Task: estimate the r²SCAN result for BaPd2Sb2 in I4/mmm (+2.4% uniaxial strain along [100]).
Answer: DOS within ~0.2 eV of EF 0.406 states/eV per atom, E(ε) − E(0) 4.249 meV atom⁻¹ and uniaxial stress σ (positive in tension) 2.305 GPa

Q: What does HSE06 give for D022 ZrAl3?
A: The DOS within ~0.2 eV of EF is 0.252 states/eV per atom and the mean magnitude of the group velocity on the Fermi surface is 8.184 10⁵ m/s.

Task: estimate the mBEEF result for Nb5S2 in I4/mmm (remark: doubtful).
Answer: DOS within ~0.2 eV of EF 0.661 states/eV per atom

Task: estimate the LDA (VWN) result for PtNi2 in P-3m1 (on the lattice of CoNi2).
Answer: DOS within ~0.2 eV of EF 1.465 states/eV per atom, mean magnitude of the group velocity on the Fermi surface 3.141 10⁵ m/s, spin polarization around the Fermi energy -60.12 % and largest local spin magnetic moment μ_spin 0.615 μ_B

Task: estimate the OFR2 result for TiCo2PdSi4 in Pm.
Answer: DOS within ~0.2 eV of EF 0.462 states/eV per atom

Q: What does HSE12 give for TiZr2C2 in Immm (+2% biaxial strain in the (001) plane)?
A: The DOS within ~0.2 eV of EF is 0.359 states/eV per atom, the E(ε) − E(0) is 15.22 meV atom⁻¹ and the average in-plane stress (tensile positive) is 8.247 GPa.

Q: What does r²SCAN give for Nb4CdC2As in P-6m2?
A: The DOS within ~0.2 eV of EF is 0.324 states/eV per atom.

Task: estimate the AM05 result for ordered Mg0.5Zn0.5In in R-3m (remark: doubtful: the k-mesh, or the interpolation on it, may be too coarse).
Answer: DOS within ~0.2 eV of EF 0.318 states/eV per atom

Task: estimate the WC result for In4O3 in I4/mmm.
Answer: DOS within ~0.2 eV of EF 0.327 states/eV per atom

Task: estimate the PBEsol result for Cu2SnP2 in P-3m1.
Answer: DOS within ~0.2 eV of EF 0.446 states/eV per atom

Task: estimate the r²SCAN result for Ti2Fe2Ir2SnAl in P-4m2 (-1% uniaxial strain along [110]).
Answer: DOS within ~0.2 eV of EF 0.295 states/eV per atom, spin polarization around the Fermi energy 82.90 %, largest local spin magnetic moment μ_spin 0.971 μ_B, E(ε) − E(0) 0.421 meV atom⁻¹ and uniaxial stress σ (positive in tension) -1.473 GPa

Task: estimate the r²SCAN result for Sr2Pd4As3 in I-4m2 (at 4 GPa).
Answer: DOS within ~0.2 eV of EF 0.405 states/eV per atom